Computed values

According to r²SCAN, hexagonal Ho3Ge2Si3 (P-62c, No. 190) has a formation energy of -0.70 eV/atom.

At the r²SCAN level, orthorhombic Ba3In2O6 (Pmc2_1, No. 26) shows a formation energy of -2.31 eV/atom.

At the r²SCAN level, monoclinic HgSn3SbP (P2_1/m, No. 11) shows a formation energy of 0.07 eV/atom.

According to r²SCAN, tetragonal BaCo2B2 (I4/mmm, No. 139) has a formation energy of -0.22 eV/atom.

At the r²SCAN level, rhombohedral ZrNb3C4 (R-3m, No. 166) shows a formation energy of -0.74 eV/atom.

According to r²SCAN, tetragonal La4Au (I4/m, No. 87) has a formation energy of -0.35 eV/atom.

According to r²SCAN, tetragonal RhGa5 (I4/mcm, No. 140) has a formation energy of -0.32 eV/atom.

According to r²SCAN, Pt4Cu3Sn (I4/mmm) has a formation energy of -0.30 eV/atom.